Computed values

## orthorhombic CoNi₄Al₃Si₂ (space group Amm2, orthorhombic)
LDA results
remark: doubtful: it includes the strain energy of another functional's geometry
CoNi₄Al₅–CoNi₄Si₅ mixing energy (Cmmm endmembers as reference): -51.20 meV/atom